First-principles data

An isolated sheet of ZnPS3 (#12) (1 layer) was studied in PBE+D3(BJ), where its ionization energy equals 6.01 eV.

Within GGA-PBEsol, zinc oxide(10-10) surface (5.6 Å film) is found to have a mean distance to the nearest neighbour of 1.875 Å, a distance between the film's outermost nuclei of 3.844 Å and a shortest distance between two atoms of 1.852 Å.

Within GGA-PBE, In6P4SbAs (Pm) (remark: doubtful: it includes the strain energy of another functional's geometry) is found to have an energy of mixing from In3P2As and In3P2Sb in the Pm structure of 3.719 meV/atom.

BiSbSe3 (R3m) was studied in PET-OMat-S+D3(BJ) (machine-learned potential), where its elastic constant C44 equals 22.12 GPa and its Poisson's ratio (Hill average) equals 0.286.

Within GGA-PBEsol, Tl2VCS(11-20) surface (#187) (3.5 Å film) is found to have a calculated band gap of 0.33 eV.

A neutral missing S atom (3-fold site) in a sheet of titanium trisulfide (32-atom cell, S-rich) was studied in DFT-LDA, where its formation energy equals 0.69 eV.

In2GaSb3 (#119) was studied in PET-OMat-S (machine-learned potential), where its volume equals 34.3 Å³ per atom.

Within GGA-PBEsol, Ti substituting for Cr in FeCr2S4 (I41/amd) (1 in 8) is found to have a lattice constant a of 6.860 Å, a lattice constant c of 9.690 Å, a mean distance from the doped site to its 6 nearest neighbours of 2.423 Å and a change in volume per atom of 0.027 %.